crystal; case; theory; result
H2O adsorbed on bare α-Al2O3(0001); coverage 0.73 per nm², intact; r²SCAN+rVV10; "shortest bond from adsorbate O to surface Al 1.93 Å; maximum adsorption-induced O–H bond length change 0.012 Å"
OSiO on Al-terminated γ-TiAl(110); -; rev-vdW-DF2; "shortest O–Al bond length between adsorbate and surface 1.87 Å; shortest O–Ti bond length between adsorbate and surface 2.09 Å; shortest Si–Al bond length between adsorbate and surface 2.69 Å; shortest Si–Ti bond length between adsorbate and surface 2.70 Å; maximum O-Si bond length within the adsorbate 1.81 Å"
Hhfac adsorbed on Al-terminated θ-CuAl2(001); Hhfac: hexafluoroacetylacetone (enol); rev-vdW-DF2; "shortest O–Al bond length between adsorbate and surface 1.83 Å; shortest C–Al bond length between adsorbate and surface 2.05 Å; maximum O-C bond length within the adsorbate 1.52 Å; max. C-C bond length (adsorbate) 1.54 Å; maximum C-F bond length within the adsorbate 1.38 Å"
H2O on clean NiAl(110); adsorbed without dissociation, 1.08/nm²; rev-vdW-DF2; shortest bond from adsorbate O to surface Al 2.07 Å